Simulation summary

| compound | symmetry | system | theory | remark | result |
|---|---|---|---|---|---|
| (101) Ba$_{2}$Sr$_{4}$Bi$_{3}$O$_{2}$ surface | I4/mmm, No. 139 | 9.9-Å-thick slab | DFT-r2SCAN | - | average distance from each atom to its closest neighbor 2.782 Å; slab thickness d between the centres of the outermost atoms 9.072 Å; minimum atomic pair distance r$_{min}$ 2.462 Å |
| (100) Au$_{8}$In surface | C2/m, No. 12 | 4.3-Å-thick slab | DFT-PBEsol | - | electron work function 5.1 eV |
| Ni2Ge3O8 | C2/m | (100) surface, 14.1 Å film | DFT-PBEsol | - | electron affinity χ 4.9 eV |
| KGeO$_{6}$I | P312, No. 149 | - | DFT-HSE06 | - | unit cell dimension a 5.020 Å; unit-cell edge length c 6.095 Å |
| (11$\bar{2}$0) CaZnSbH surface | R$\bar{3}$m, No. 166 | 4.3-Å-thick slab | DFT-PBEsol | - | surface energy σ 0.5 J m⁻² |
| Hf$_{4}$CoBi$_{2}$ | I4/mcm, No. 140 | - | r²SCAN+rVV10 | - | theoretical energy gap 0.0 eV |
| zircon-type gadolinium orthovanadate | - | Br substitutional on O, sublattice concentration 1/24 | DFT-PBEsol | - | substitutional energy 4.4 eV |
| SrMg$_{2}$PtGa | - | film, in (100) orientation,, ~9 Å thick | TM | - | theoretical energy gap 0.0 eV |
| HgZn$_{5}$Te$_{6}$ | R3, No. 146 | neutral Zn antisite on the Te site (site 2 of 4), 24-atom supercell | DSH | - | theoretical largest energy gap near the Fermi level 0.546 eV; theoretical HOMO-LUMO gap 0.000 eV |
| V$_{2}$W | P6$_{3}$/mmc, No. 194 | - | DFT-r2SCAN | - | unit cell dimension a 4.925 Å; unit-cell edge length c 8.048 Å; ρ 11.22 g/cm3; average distance from each atom to its closest neighbor 2.577 Å; minimum atomic pair distance r$_{min}$ 2.417 Å |
| Ge$_{2}$SbTe$_{2}$Se | Pm, No. 6 | - | r²SCAN+rVV10 | - | DOS within ~0.4 eV of E$_{F}$ 0.221 states/eV per atom; mixing energy relative to Ge$_{2}$SbSe$_{3}$ and Ge$_{2}$SbTe$_{3}$ in the P21/m structure 5.259 meV atom⁻¹ |
| TaV$_{2}$ Laves phase | Fd$\bar{3}$m, No. 227 | Ca substitutional on Ta, sublattice concentration 1/8 | SevenNet-l3i5 (machine-learned potential) | - | substitutional energy 3.1 eV |
| (100) Ca$_{4}$Zn$_{3}$In surface | I4/mmm, No. 139 | 10.4-Å-thick slab | DFT-r2SCAN | - | electron work function 3.2 eV |
| NbTi$_{3}$Si$_{3}$Ge | Pm, No. 6 | neutral missing Nb atom, 32-atom cell, μ$_{i}$ = μ$_{i}$(pure element) | r²SCAN+D3(BJ) | doubtful: the cell, or its vacuum, may be too small for this result | energy of formation 1.2 eV |
| SrNiCuSi | P-6m2 | (11-20) surface, 10.1 Å film | HISS | - | theoretical energy gap 0.0 eV |
| lead tetragermanate (PbGe$_{4}$O$_{9}$) | P$\bar{6}$c2, No. 188 | - | DFT-PBEsol | - | conduction-band effective mass 0.75 m0 |